Compound; Space group; Method; Remark; Enthalpy of mixing ΔH_mix from the C2/m end members P2Se3 and P2S3 [meV atom⁻¹]
ordered P2Se2.5S0.5; Cm; PBEsol+D3(BJ); doubtful: it includes the strain energy of another functional's geometry; 7.371
ordered P2Se0.5S2.5; Cm; r2SCAN+D4; doubtful: the cell and its end members may not have kept one structure; 5.775